Calculated properties

[r2SCAN-L] SrZrN₂ (space group I4̄2d), at 6 GPa: calculated band gap Eg = 2.43 eV
[HSE06] TaNb₂WC₄ (space group R3̄m), R-3m order with 20% unlike pairs: calculated band gap Eg = 0.00 eV
[GGA-PBEsol] Pb₂MgSnS₄ (space group Pmm2), on the lattice of Pb2CdSnS4: calculated band gap Eg = 0.00 eV
[AM05] Ta₃VC₄ (space group Pm3̄m): calculated band gap Eg = 0.00 eV
[r2SCAN+D3(BJ)] W₂S₃Se (space group R3m), R3m order with 5% unlike pairs: calculated band gap Eg = 0.95 eV
[r2SCAN-L] Nb3B4 (space group Immm), +1.5% shear strain between [010] and [100]: calculated band gap Eg = 0.00 eV; vs experiment: unstrained Nb3B4 (Immm): band gap = 0 eV (metallic, no gap)
[LDA] CsAlAsH (space group P3m1), +2.4% biaxial strain in the (0001) plane, other dimensions held: calculated band gap Eg = 1.49 eV
[HSE12] Hf5C4O (space group R-3m), -1% uniaxial strain along [11-20]: calculated band gap Eg = 0.00 eV
[M05] zinc telluride (ZnTe) (space group P6₄22), -1.2% biaxial strain in the (11-20) plane: calculated band gap Eg = 1.93 eV; vs experiment: unstrained ZnTe (F-43m): band gap = 2.3 eV (300 K)
[HSE06] Rb₂MgCdF₆ (space group Fm3̄m), -1% biaxial strain in the (001) plane: calculated band gap Eg = 7.30 eV
[HSE06] Ba₂BiBr (space group R3̄m): calculated band gap Eg = 1.46 eV
[HSE06] chalcopyrite CuGaS2 (space group I-42d), +1.5% uniaxial strain along [100], other dimensions held: calculated band gap Eg = 2.13 eV; vs experiment: unstrained CuGaS2 (I-42d): band gap = 2.4 eV